First-principles data

CCSD(T)//ωB97X-D3(BJ) gives the gas-phase protolysis Pt(CH3)2(CO)2 + HBr → Pt(CH3)Br(CO)2 + CH4 (remark: the same calculation in ωB97M-V missed its lab check on transition metals' reaction enthalpies) a reaction enthalpy at 298 K of -118.1 kJ/mol.
r2SCAN gives a Ga atom (neighbours O at 1.77, 1.87, 1.88 and 1.89 Å; nearest metal Ga at 2.79 Å; 7.16 Å from the defect) at an O vacancy holding one H (charge 0; as H on metal; the missing O was bonded to 3 Ga; nearest metals Ga at 2.0 Å, Ga at 2.1 Å, Ga at 2.1 Å, Ga at 3.0 Å and Ga at 3.2 Å) in a-Ga2O3 (remark: not checked against measurements; a learned potential made the glass; this method's Ga and In couplings were 30 to 70% too small in two measured radicals; the isotropic part lacks core polarization; this form is never the stable one in HSE06) an isotropic ⁶⁹Ga hyperfine coupling of 43.0 MHz, a principal ⁶⁹Ga hyperfine value (smallest in size) of 41.2 MHz, a principal ⁶⁹Ga hyperfine value (middle in size) of 41.6 MHz and a principal ⁶⁹Ga hyperfine value (largest in size) of 46.3 MHz.
harmonic transition-state theory on optB88-vdW//rev-vdW-DF2 gives the reaction Rh(acac)(CO)2* + O* → Rh(acac)(CO)* + CO2* on Rh(100) (acac: acetylacetonate) (remark: the same calculation in rev-vdW-DF2 missed its lab check on barriers) a log10 of the forward rate constant in s⁻¹ (200 °C, per site at unit coverages) of -3.5, a log10 of the forward rate constant in s⁻¹ (300 °C, per site at unit coverages) of -0.5, a log10 of the forward rate constant in s⁻¹ (400 °C, per site at unit coverages) of 1.7 and a log10 of the backward rate constant in s⁻¹ (300 °C, per site at unit coverages) of 5.9.
ωB97M-V/SMD//B3LYP-D4 predicts that aqueous-phase oxidative attack of H2O2 on the Ge–Ge bond of a Ge(GeH3)2(OH)-GeH3 cluster representing germanium (3 further explicit waters, etchant at 1 mol/L, one-step oxidation) (remark: this method missed its lab check) has an electronic energy of the transition state relative to the separated reactants (2 Ge-O bonds form, Ge-Ge breaks and O-O breaks) of 96.0 kJ/mol.
LC-ωPBE-D3(BJ)/SMD//B3LYP-D4 predicts that aqueous H2O attack on the Si-O bond of the Si(OH)3-OSi(CH3)3 cluster (silylated oxide or low-k film model) (3 further explicit waters, in pure water, associative path) (remark: this method missed its lab check) has a Gibbs energy barrier at 25 °C (largest rise from the reactants or any minimum reached first) of 98.4 kJ/mol and a log10 of the Eyring rate per bond in s⁻¹ (25 °C, in pure water) of -4.4.
transition-state theory with Eckart tunneling on ωB97M-V//ωB97X-D3(BJ) gives the gas-phase ligand exchange Ru(CH3)Cp(CO)2 + GeH4 → RuHCp(CO)2 + GeH3CH3 (remark: not checked against measurements; part of the path wasn't followed, so the barrier may be higher; a far lower saddle may exist) a log10 of the reaction probability per collision (100 °C, high-pressure limit) of -31.8, a log10 of the reaction probability per collision (200 °C, high-pressure limit) of -26.0, a log10 of the reaction probability per collision (300 °C, high-pressure limit) of -22.2 and a log10 of the reaction probability per collision (400 °C, high-pressure limit) of -19.5.
r2SCAN molecular dynamics predicts that the recoil ejection of Hf from the surface of monoclinic HfO2(001), bare and reconstructed (kick 50° from the outward normal at a random open azimuth to the Hf atom, which has 5 Hf-O bonds to the surface and lies 0.92 Å below the highest atom, 1.06 nm² cell at 0 K, one trajectory after a recoil of 41.04 eV) (remark: may be off, as the trajectory didn't conserve energy well) has an angle of its flight from the normal (as the HfO2 comes clear) of 78 degrees, a kinetic energy of its lateral motion (as the HfO2 comes clear) of 12.77 eV, a kinetic energy of its rotation and vibration (as the HfO2 comes clear) of 1.64 eV, a kinetic energy of the slab (as the HfO2 comes clear) of 6.15 eV and a largest displacement in the slab (as the HfO2 comes clear) of 2.50 Å.
r2SCAN ΔSCF on r2SCAN+rVV10 geometries predicts that a surface O atom (bonded to H and Ta, and to Hf of the adsorbate; 0.9 Å below the adsorbate-free surface's top heavy atom) beside the adsorbed product of the step O-H* + O-Hf(NEtMe)3* → (O)2Hf(NEtMe)2* + HNEtMe (earlier: Hf(NEtMe)4 binds at O-H and loses NEtMe as HNEtMe) on amorphous Ta2O5 bearing 4.7 OH groups per square nanometer (coverage 0.79 per nm²) (remark: its lab check passed, but had no case like this; one small patch, and a learned potential made the glass; the surface is metastable, as it has a lower form; the product may have lower forms) has a core-level O 1s binding energy (from the vacuum level of the adsorbate-free surface, calibrated to one measured line) of 536.69 eV, a core-level O 1s binding-energy shift (relative to the substrate's own line) of 1.46 eV, an initial-state part of the O 1s shift (relative to the substrate's own line) of 0.35 eV and a final-state (screening) part of the O 1s shift (relative to the substrate's own line) of 1.11 eV.